Computed values

[r²SCAN shifted to the HSE06 gap] Ca₂AgWO₆ (P2₁/c): 589 nm refractive index for polarization 12° off the c-axis = 2.05, b-axis refractive index at 589 nm = 2.24, index of refraction at 47° to the a-axis for a wavelength of 589 nm = 2.28
[r²SCAN+rVV10] CsSrPS₄ (P2₁/m): mean Bader basin volume V_Bader of Cs = 37.8 Å3, mean Bader basin volume V_Bader of Sr = 18.7 Å3, mean Bader basin volume V_Bader of P = 9.8 Å3, mean Bader basin volume V_Bader of S = 31.9 Å3